DFT results

Formula & Symmetry & Case & Theory & Remark & Result & observed \\
\hline
PtAgSn6 & R-3 & - & PET-OMat-S (machine-learned potential) & - & mean atomic volume 26 Å3/atom & - \\
In3Al2N2Sb3 & R3m & - & MACE-MPA-0 (machine-learned potential) & - & formation energy per atom 0.1 eV atom⁻¹ & - \\
Ca2N2S & C2/c & at 8 GPa & LDA & - & mean atomic volume 15 Å3/atom & - \\
LaCoNiAs2 & P4/nmm & - & PBEsol+DMFT & - & long-time d-shell moment in the paramagnet (maximum over sites) 0.142 μB; maximum instantaneous local moment of a d shell 1.385 μB; quasiparticle mass renormalization 1.305 & - \\
Ru2HfVN4 & R3m & - & PBEsol & doubtful & largest on-site spin moment 0.780 μB & - \\
MoNi2Si2 & I4/mmm & - & HSE06 & - & theoretical band gap 0.0 eV & - \\
BaCaTi2O6 & Amm2 & -1.5% biaxial strain in the (010) plane & PBEsol & - & mean atomic volume 12 Å3/atom & - \\
CuAu-ordered CuInS2 & - & +1% uniaxial strain along [110] & r2SCAN0 & - & theoretical smallest valence-to-conduction band gap at the same k-point 2.094 eV; median of the energy distribution of optical transitions 7.073 eV & unstrained CuInS2 (I-42d): band gap 1.56 eV \\
BeGa2Te4 & I-4 & +2% biaxial strain in the (001) plane, other dimensions held & HLE17 & - & harmonic mean of the directional hole effective masses 0.342 mₑ & - \\
HoGa2 & Fd-3m & on the lattice of HoAl2 & WC & - & magnetization M 1.2 μ_B/atom & - \\
Ta2Nb4FeIr & Pm & - & MACE-MPA-0 (machine-learned potential) & without LO-TO splitting & highest-frequency Γ mode without LO–TO splitting 224 cm^-1 & - \\
InRuNi2C & P4/mmm & - & HSE06 & - & elastic constant C33 530.7 GPa; elastic constant C44 87.06 GPa; Poisson's ratio (Voigt–Reuss–Hill average) 0.325; vL (polycrystal) 6.026 km s⁻¹; isotropic aggregate VS 3.067 km s⁻¹; Debye temperature from elastic constants 447.2 K & - \\
Zr2Pt6B & Fm-3m & - & optB88-vdW & without LO-TO splitting & highest-frequency Γ mode without LO–TO splitting 467 cm^-1 & - \\
C20H14P2O2 & P-1 & - & LDA & - & theoretical smallest valence-to-conduction band gap at the same k-point 1.416 eV & - \\
Ir7Ga & Fm-3m & - & r²SCAN & - & B0 343 GPa & - \\
Pb7Bi3O2 & I4/mmm & - & HSE06 & - & theoretical band gap 0.0 eV & - \\
Co3Ag7 & C2/m & - & PBEsol+DMFT & - & long-time d-shell moment in the paramagnet (maximum over sites) 1.812 μB; maximum instantaneous local moment of a d shell 1.919 μB & - \\
Al3Te2Se2 & C2/m & - & HSE06 & - & near-Fermi-level density of states (DOS, window half-width ≈ 0.2 eV) 0.206 states/eV per atom & - \\
PbCa2CuSi2O8 & P-3m1 & - & MACE-MPA-0 (machine-learned potential) & without LO-TO splitting & highest-frequency Γ mode without LO–TO splitting 977 cm^-1 & - \\
EuSn2Si2 & P4_2mc & - & PBE+U & - & a 7.164 Å; unit-cell edge length c 10.85 Å & - \\
CrMnSb2O8 & Cmmm & +0.75% shear strain between [010] and [100] & r²SCAN & - & magnetization M 0.6 μ_B/atom & - \\
C6H9N3S2 & P21 & at 1.5 GPa & PBEsol+D3(BJ) & - & harmonic mean of the directional hole effective masses 4.126 mₑ & - \\
C2H3P & Cmc2_1 & - & vdW-DF-C09 & without LO-TO splitting & highest-frequency Γ mode without LO–TO splitting 2901 cm^-1 & - \\
chalcopyrite CuBSe2 & - & - & SOGGA11 & - & mean atomic volume 17 Å3/atom & - \\